First-principles data

* Ag1 Cd1 Cs2 [R3m]: r2SCAN meta-GGA formation enthalpy 0.0 eV/atom